[r²SCAN] baddeleyite-type hafnia, Se-for-O substitution, charge +2, on the O site with 3 Hf at 2.04 to 2.14 Å, atom: Hf with 6 O at 2.03 to 2.22 Å and 1 Se at 2.63 Å, 2.3 Å from the defect: ground-state Bader charge of Hf = 2.55 e, defect-induced change in the Bader charge on hafnium = -0.10 e